First-principles data

free-standing Hf0.5Zr0.5O2 slab (parent phase: tetragonal P42/nmc, orientation: (100), cation layers: 8), indexed on a 3.6 × 3.6 × 5.2 Å cell, Hf and Zr in alternate planes, with 3 H2O taken up on each face per 37 Å² cell | r2SCAN+rVV10 (remark: not checked against measurements; it may have no barrier to the lower form; only metastable) | energy relative to the bulk monoclinic (P21/c) phase and free H2O at 0 K 47.8 meV per cation | energy above the lowest structure found for this film 14 meV per cation